1. Mn₃Co₃Ge₂As (P6̄2m): r²SCAN maximum on-site magnetic moment 3.51 μB, Js 1.20 T, abs((N_↑ − N_↓)/(N_↑ + N_↓)) at EF 31 %, E(lowest non-FM order) − E(FM) 74 meV per magnetic atom
2. In₂S₃ (indium sulfide) (R3m), temperature: 300, bands: hse06, carriers: electrons, doping: 19: strained cells' levels (r²SCAN, without spin-orbit coupling) deformation potential constant E1 for electrons 3.3 eV
3. Ni₁₅Zn₄As (nickel zinc arsenide) (P4/mmm), (001) surface: r²SCAN work function φ 4.36 eV
4. K₆LiCu₃Si₂As₆(101̄1) slab (R32): r²SCAN+rVV10 γ_surf 0.50 J m-2